DFT results

r2SCAN on r2SCAN+rVV10 geometries run on bare Cu(100), surface Cu atom (bonded to 8 Cu, and to N of the adsorbate; 0.1 Å above the adsorbate-free surface's top heavy atom; one of 4 alike) beside intact adsorbed NO, coverage 0.99 per nm² finished: Bader charge of Cu (ground state) = 0.16 e, Bader charge of Cu (with the core hole, counting its charge) = 0.61 e